{"compound": "tetragonal AlAgCoTi", "space_group": "I-4m2", "method": "r²SCAN+rVV10", "volume [Å³ per atom]": 14.2}
{"compound": "rhombohedral Co3PdGeSi3", "space_group": "R3", "system": "at 10 GPa", "method": "MS-B86bl", "volume [Å³ per atom]": 11.2}
{"compound": "monoclinic Te2SbAsCl2", "space_group": "Cm", "method": "HSE06+D3(BJ)", "mean electron mass [electron masses]": 0.22}
{"compound": "orthorhombic Ag3ClI2", "space_group": "Imm2", "method": "DFT-r2SCAN", "calculated smallest direct gap [eV]": 1.652}
{"compound": "hexagonal InCu2AgCo2", "space_group": "P-6m2", "method": "SevenNet-l3i5 (machine-learned potential)", "remark": "without LO-TO splitting", "top optical phonon [cm⁻¹]": 230}
{"compound": "rhombohedral Al2Ga2Sc3N7", "space_group": "R3m", "system": "+1.2% uniaxial strain along [11-20]", "method": "r²SCAN+D3(BJ)-ATM", "volume [Å³ per atom]": 9.9}
{"compound": "monoclinic Zn2MgCl6", "space_group": "C2/m", "method": "rVV10", "bulk modulus [GPa]": 27}
{"compound": "tetragonal AlAu2BSe4", "space_group": "I-4", "method": "PBE0", "calculated smallest direct gap [eV]": 1.972}
{"compound": "MnFeCo4Ga2", "space_group": "R3m", "system": "R3m order with 50% unlike pairs", "method": "MACE-MPA-0 (machine-learned potential)", "energy relative to the R-3m order with 100% unlike pairs [meV/atom]": 56.23}
{"compound": "face-centered cubic Rh", "system": "+2.4% uniaxial strain along [111]", "method": "TM", "calculated band gap [eV]": 0.00, "observed": "unstrained Rh (Fm-3m): band gap = 0 eV (a metal, no gap)"}
{"compound": "ZrIn6", "space_group": "Fm-3m", "method": "DFT (LDA)", "density of states within about 0.2 eV of the Fermi level [states/eV per atom]": 0.502}
{"compound": "trigonal RuTi2", "space_group": "P-3m1", "method": "DFT-PBEsol", "bulk modulus [GPa]": 181}
{"compound": "orthorhombic Au2Ta", "space_group": "Immm", "method": "RPA@r²SCAN", "remark": "doubtful: it includes the strain energy of another functional's geometry", "energy of formation [eV per atom]": -0.05}
{"compound": "tetragonal Ga3Ag4CdSr2", "space_group": "P-4m2", "method": "PET-OMAD-S (machine-learned potential)", "shear modulus (Hill average) [GPa]": 16.52, "Young's modulus (Hill average) [GPa]": 45.27, "elastic constant C11 [GPa]": 77.87, "elastic constant C12 [GPa]": 36.21, "elastic constant C13 [GPa]": 56.17, "elastic constant C33 [GPa]": 77.94}
{"compound": "tetragonal CdYAsO", "space_group": "P4/nmm", "method": "DFT-PBEsol", "remark": "without LO-TO splitting", "top optical phonon [cm⁻¹]": 453}
{"compound": "cubic CdCu7", "space_group": "Fm-3m", "method": "DFT-r2SCAN", "volume [Å³ per atom]": 12.5}
{"compound": "tetragonal Ni6TiGe", "space_group": "P4/mmm", "method": "BLYP", "energy of formation [eV per atom]": -0.32}
{"compound": "tetragonal Co2NiGe2", "space_group": "P4/mbm", "system": "at 10 GPa", "method": "DFT-r2SCAN", "density of states within about 0.2 eV of the Fermi level [states/eV per atom]": 0.632}
{"compound": "monoclinic AlGaInSb3", "space_group": "Pm", "method": "MVS", "density of states within about 0.4 eV of the Fermi level [states/eV per atom]": 0.401}
{"compound": "cubic CS2", "space_group": "Pa-3", "method": "PET-OMat-S+D3(BJ) (machine-learned potential)", "volume [Å³ per atom]": 26.6}
{"compound": "tetragonal Rh2NpGe2", "space_group": "I4/mmm", "method": "HISS", "net moment [μB per atom]": 0.85}
{"compound": "orthorhombic GaAlAu6Sr4", "space_group": "Fmm2", "method": "DFT-r2SCAN", "lattice constant a [Å]": 8.152, "lattice constant b [Å]": 9.250, "lattice constant c [Å]": 16.14, "density [g/cm³]": 8.888, "mean distance to the nearest neighbour [Å]": 2.829}
{"compound": "orthorhombic Ga2Au2Sr", "space_group": "Fddd", "system": "on the lattice of SrRh2Ga2", "method": "DFT (LDA)", "density of states within about 0.2 eV of the Fermi level [states/eV per atom]": 0.468}
{"compound": "monoclinic Bi2Si2O7", "space_group": "C2/m", "method": "DFT-PBEsol", "mean electron mass [electron masses]": 0.72}
{"compound": "tetragonal Rb2TeO2F4", "space_group": "I4/m", "system": "-2.25% uniaxial strain along [100]", "method": "DFT-HSE06", "remark": "doubtful: two programs disagree under PBEsol", "volume [Å³ per atom]": 19.9}
{"compound": "rhombohedral CsIF6", "space_group": "R-3m", "method": "PET-MAD-S 1.6 (machine-learned potential)", "remark": "without LO-TO splitting", "top optical phonon [cm⁻¹]": 578}
{"compound": "cubic Al3Rh8Mg4Si", "space_group": "Pm-3m", "method": "OFR2", "remark": "doubtful: it includes the strain energy of another functional's geometry", "energy of formation [eV per atom]": -0.81}
{"compound": "tetragonal ZnGaRu4Sc2", "space_group": "P4/mmm", "method": "PET-MAD-S 1.6 (machine-learned potential)", "shear modulus (Hill average) [GPa]": 55.60, "Young's modulus (Hill average) [GPa]": 150.5, "elastic constant C11 [GPa]": 254.1, "elastic constant C12 [GPa]": 113.3, "elastic constant C13 [GPa]": 144.3, "elastic constant C33 [GPa]": 225.9}
{"compound": "trigonal Ti3SSe3Te2", "space_group": "P3m1", "method": "r²SCAN+D3(BJ)", "energy of formation [eV per atom]": -1.19}
{"compound": "monoclinic VZrS3Se", "space_group": "Pm", "method": "PBEsol+DMFT", "largest lasting moment of a d shell in the paramagnet [μB]": 0.982, "largest instantaneous moment of a d shell [μB]": 1.942, "mass enhancement of the quasiparticles": 1.810}
{"compound": "tetragonal MoPbF6", "space_group": "I4/m", "method": "DFT-r2SCAN", "volume [Å³ per atom]": 20.5}
{"compound": "FeCo2Ge", "space_group": "P4/mmm", "method": "DFT-PBEsol", "volume [Å³ per atom]": 11.3}